Calculations on TaAlSeCl4 (C2) (on the lattice of TaGaSeCl4) with PBEsol (remark: without LO-TO splitting) yield an ω_max(Γ) of 356 cm⁻¹.